- 3C-silicon carbide, Ta_C, charge state +1, off-center Ta, free-carrier scattering neglected, defect concentration 1×10²⁰ cm⁻³: r2SCAN + T-matrix and Boltzmann transport (remark: this method missed its lab check on dopants that give free carriers) mean phonon-defect scattering rate at 2 THz (mass perturbation only) 3.8 ns⁻¹, mean phonon-defect scattering rate at 3 THz (mass perturbation only) 47 ns⁻¹, mean phonon-defect scattering rate at 4 THz (mass perturbation only) 680 ns⁻¹, mean phonon-defect scattering rate at 6 THz (mass perturbation only) 140 ns⁻¹, mean phonon-defect scattering rate at 8 THz (mass perturbation only) 67 ns⁻¹, mean phonon-defect scattering rate at 12 THz (mass perturbation only) 78 ns⁻¹
- ZnInGaO4 (R3m), Cr on In's site, ordered model, neutral, 3 unpaired electrons, 1e20 defects/cm³: HSE06 (partly with r2SCAN force constants) + T-matrix and Boltzmann transport (remark: the same calculation in r2SCAN missed its lab check; leaves out scattering by the defect's spin or reorientation; the real, disordered material conducts heat much less well) mean phonon-defect scattering rate at 0.5 THz (mass perturbation only) 0.0042 ns⁻¹, mean phonon-defect scattering rate at 1 THz (mass perturbation only) 0.064 ns⁻¹, mean phonon-defect scattering rate at 1.5 THz (mass perturbation only) 0.33 ns⁻¹, mean phonon-defect scattering rate at 2 THz (mass perturbation only) 0.86 ns⁻¹, mean phonon-defect scattering rate at 3 THz (mass perturbation only) 11 ns⁻¹, mean phonon-defect scattering rate at 4 THz (mass perturbation only) 15 ns⁻¹
- beta-gallium oxide, Na_Ga, 1×10²⁰ defects per cm³ on octahedral gallium sites, each of charge -2, ignoring scattering by free electrons and holes: HSE06 (partly with r2SCAN force constants) + T-matrix and Boltzmann transport (remark: the same calculation in r2SCAN missed its lab check on dopants that give free carriers; the longest shear waves are probably too slow) mean phonon-defect scattering rate at 1 THz (mass perturbation only) 0.034 ns⁻¹